At the r2SCAN level, YCuSc4S8 (space group R3m) (remark: signs depend on the cell's orientation) shows a piezoelectric coefficient d15 of -4.0 pC/N, a piezoelectric coefficient d22 of 0.4 pC/N, a piezoelectric coefficient d31 of 0.0 pC/N and a piezoelectric coefficient d33 of 0.0 pC/N. According to r2SCAN, Na2BaSi2O6 (space group P2_1, no. 4) (remark: signs depend on the cell's orientation) has a piezoelectric coefficient d34 of 0.8 pC/N and a piezoelectric coefficient d36 of 1.7 pC/N. At the r2SCAN level, ordered CuAlSe0.5S1.5 (space group C2, no. 5) (remark: signs depend on the cell's orientation) shows a piezoelectric coefficient d34 of -2.3 pC/N and a piezoelectric coefficient d36 of -1.2 pC/N. At the r2SCAN+rVV10 and r2SCAN level, Cu4HfTe4 (space group I-42m, no. 121) (remark: signs depend on the cell's orientation) shows a piezoelectric coefficient d14 of 0.2 pC/N and a piezoelectric coefficient d36 of -0.8 pC/N. At the r2SCAN level, cesium triborate (CsB3O5) (space group P2_12_12_1, no. 19) (remark: signs depend on the cell's orientation) shows a piezoelectric coefficient d14 of 0.6 pC/N, a piezoelectric coefficient d25 of -3.7 pC/N and a piezoelectric coefficient d36 of -6.2 pC/N. According to r2SCAN, Ba3Ga2Ge4O14 (space group P321) (remark: signs depend on the cell's orientation) has a piezoelectric coefficient d11 of -4.1 pC/N and a piezoelectric coefficient d14 of -1.9 pC/N. According to r2SCAN+rVV10 and r2SCAN, chalcopyrite cadmium tin phosphide (remark: signs depend on the cell's orientation) has a piezoelectric coefficient d14 of 2.9 pC/N and a piezoelectric coefficient d36 of 1.2 pC/N. According to r2SCAN, CaZn2TeO6 (space group R3, no. 146) (remark: signs depend on the cell's orientation) has a piezoelectric coefficient d11 of -6.6 pC/N, a piezoelectric coefficient d14 of -3.2 pC/N, a piezoelectric coefficient d15 of 12.2 pC/N, a piezoelectric coefficient d22 of -0.1 pC/N, a piezoelectric coefficient d31 of 3.2 pC/N and a piezoelectric coefficient d33 of 3.8 pC/N. At the r2SCAN level, AgCuIn2S4 (space group I-4, no. 82) (remark: signs depend on the cell's orientation) shows a piezoelectric coefficient d14 of -9.9 pC/N, a piezoelectric coefficient d15 of 1.0 pC/N, a piezoelectric coefficient d31 of 0.7 pC/N and a piezoelectric coefficient d36 of -9.4 pC/N. At the r2SCAN level, BeGeN2 (space group I-42d, no. 122) (remark: signs depend on the cell's orientation) shows a piezoelectric coefficient d14 of -0.5 pC/N and a piezoelectric coefficient d36 of 0.1 pC/N. At the r2SCAN level, NbOF3 (space group P212121) (remark: signs depend on the cell's orientation) shows a piezoelectric coefficient d14 of 13.8 pC/N, a piezoelectric coefficient d25 of 11.1 pC/N and a piezoelectric coefficient d36 of 15.2 pC/N. According to r2SCAN+U and HSE06, MgCr2Ge4O12 (space group C2, no. 5) (remark: signs depend on the cell's orientation) has a piezoelectric coefficient d14 of -0.3 pC/N, a piezoelectric coefficient d16 of -1.8 pC/N, a piezoelectric coefficient d21 of -10.7 pC/N, a piezoelectric coefficient d22 of 4.9 pC/N, a piezoelectric coefficient d23 of 8.4 pC/N and a piezoelectric coefficient d25 of 4.4 pC/N. According to r2SCAN+rVV10 and r2SCAN, half-Heusler LiMgBi (space group F-43m, no. 216) (remark: signs depend on the cell's orientation) has a piezoelectric coefficient d14 of 1.1 pC/N. According to r2SCAN+U and HSE06, Ca2CrVO7 (space group Cm) (remark: signs depend on the cell's orientation) has a piezoelectric coefficient d11 of 3.9 pC/N, a piezoelectric coefficient d12 of -0.9 pC/N, a piezoelectric coefficient d13 of -2.1 pC/N, a piezoelectric coefficient d15 of -3.1 pC/N, a piezoelectric coefficient d24 of 11.0 pC/N and a piezoelectric coefficient d26 of -8.0 pC/N. At the r2SCAN+U and HSE06 level, vanadium(III) oxyfluoride (VOF) (space group P2_1, no. 4) (remark: signs depend on the cell's orientation) shows a piezoelectric coefficient d34 of -11.4 pC/N and a piezoelectric coefficient d36 of -1.0 pC/N. According to r2SCAN, CaMgIn4S8 (space group R3m, no. 160) (remark: signs depend on the cell's orientation) has a piezoelectric coefficient d15 of -2.5 pC/N, a piezoelectric coefficient d22 of 6.5 pC/N, a piezoelectric coefficient d31 of -4.3 pC/N and a piezoelectric coefficient d33 of 9.3 pC/N. According to r2SCAN+rVV10 and r2SCAN, ZnMoTeO6 (space group P2_12_12, no. 18) (remark: signs depend on the cell's orientation) has a piezoelectric coefficient d14 of 0.1 pC/N, a piezoelectric coefficient d25 of -5.6 pC/N and a piezoelectric coefficient d36 of -1.0 pC/N. According to r2SCAN, Ca3C3Se (space group P-6m2, no. 187) (remark: signs depend on the cell's orientation) has a piezoelectric coefficient d22 of -13.4 pC/N. At the r2SCAN+rVV10 and r2SCAN level, Bi(HSeO3)(SeO3) (space group Cc, no. 9) (remark: signs depend on the cell's orientation) shows a piezoelectric coefficient d11 of -2.0 pC/N, a piezoelectric coefficient d12 of -2.4 pC/N, a piezoelectric coefficient d13 of 6.1 pC/N, a piezoelectric coefficient d15 of 4.7 pC/N, a piezoelectric coefficient d24 of -2.3 pC/N and a piezoelectric coefficient d26 of -8.5 pC/N. At the r2SCAN level, Bi7Ta3O18 (space group P1) (remark: signs depend on the cell's orientation) shows a piezoelectric coefficient d11 of -0.3 pC/N, a piezoelectric coefficient d12 of -2.0 pC/N, a piezoelectric coefficient d13 of 0.7 pC/N, a piezoelectric coefficient d14 of -7.5 pC/N, a piezoelectric coefficient d15 of 18.8 pC/N and a piezoelectric coefficient d16 of 13.9 pC/N. At the r2SCAN+rVV10 and r2SCAN level, rubidium germanium bromide (RbGeBr3) (space group Pna2_1, no. 33) (remark: signs depend on the cell's orientation) shows a piezoelectric coefficient d15 of -20.9 pC/N, a piezoelectric coefficient d24 of -16.0 pC/N, a piezoelectric coefficient d31 of -2.5 pC/N, a piezoelectric coefficient d32 of 2.9 pC/N and a piezoelectric coefficient d33 of -12.0 pC/N. According to r2SCAN, ordered BaW0.5Mo0.5O4 (space group I-4, no. 82) (remark: signs depend on the cell's orientation) has a piezoelectric coefficient d14 of 0.5 pC/N, a piezoelectric coefficient d15 of -0.2 pC/N, a piezoelectric coefficient d31 of 0.1 pC/N and a piezoelectric coefficient d36 of -0.1 pC/N. At the r2SCAN+U and HSE06 level, SrLaMnSnO6 (space group P1, no. 1) (remark: signs depend on the cell's orientation) shows a piezoelectric coefficient d31 of 0.7 pC/N, a piezoelectric coefficient d32 of -0.4 pC/N, a piezoelectric coefficient d33 of -0.2 pC/N, a piezoelectric coefficient d34 of -0.2 pC/N, a piezoelectric coefficient d35 of 1.5 pC/N and a piezoelectric coefficient d36 of 0.1 pC/N. According to r2SCAN, LaTaN3 (space group Cm, no. 8) (remark: signs depend on the cell's orientation) has a piezoelectric coefficient d11 of 31.9 pC/N, a piezoelectric coefficient d12 of -13.3 pC/N, a piezoelectric coefficient d13 of 10.2 pC/N, a piezoelectric coefficient d15 of -20.5 pC/N, a piezoelectric coefficient d24 of -1.2 pC/N and a piezoelectric coefficient d26 of 5.1 pC/N. At the r2SCAN+rVV10 and r2SCAN level, cesium monoantimonide (CsSb) (space group P2_12_12_1, no. 19) (remark: signs depend on the cell's orientation) shows a piezoelectric coefficient d14 of 10.6 pC/N, a piezoelectric coefficient d25 of 19.6 pC/N and a piezoelectric coefficient d36 of -3.4 pC/N. At the r2SCAN level, Zr2Pt2InSb (space group I-42d, no. 122) (remark: signs depend on the cell's orientation) shows a piezoelectric coefficient d14 of 0.5 pC/N and a piezoelectric coefficient d36 of 0.6 pC/N. According to r2SCAN, neodymium heptatantalate (NdTa7O19) (space group P-6c2, no. 188) (remark: signs depend on the cell's orientation) has a piezoelectric coefficient d22 of 2.6 pC/N. According to r2SCAN+U and HSE06, Ba3MgMo2O9 (space group C2, no. 5) (remark: signs depend on the cell's orientation) has a piezoelectric coefficient d14 of 2.3 pC/N, a piezoelectric coefficient d16 of -1.1 pC/N, a piezoelectric coefficient d21 of -1.8 pC/N, a piezoelectric coefficient d22 of 1.2 pC/N, a piezoelectric coefficient d23 of -4.1 pC/N and a piezoelectric coefficient d25 of 4.6 pC/N. At the r2SCAN and HSE06 level, Gd3Lu13O24 (space group C2, no. 5) (remark: signs depend on the cell's orientation) shows a piezoelectric coefficient d14 of -0.1 pC/N, a piezoelectric coefficient d16 of -0.8 pC/N, a piezoelectric coefficient d21 of -0.2 pC/N, a piezoelectric coefficient d22 of -0.1 pC/N, a piezoelectric coefficient d23 of 0.1 pC/N and a piezoelectric coefficient d25 of 0.1 pC/N. According to r2SCAN+rVV10 and r2SCAN, ordered Hg0.5Zn0.5Se (space group I-42d, no. 122) (remark: signs depend on the cell's orientation) has a piezoelectric coefficient d14 of 9.6 pC/N and a piezoelectric coefficient d36 of 9.6 pC/N. At the r2SCAN and PBEsol+U level, CuCrS2 (space group R3m) (remark: signs depend on the cell's orientation) shows a piezoelectric coefficient d15 of 1.6 pC/N, a piezoelectric coefficient d22 of -1.6 pC/N, a piezoelectric coefficient d31 of 0.6 pC/N and a piezoelectric coefficient d33 of -1.9 pC/N. According to r2SCAN+rVV10 and r2SCAN, Mg3Hg2Se5 (space group I-4m2) (remark: signs depend on the cell's orientation) has a piezoelectric coefficient d15 of -14.2 pC/N and a piezoelectric coefficient d31 of -6.7 pC/N.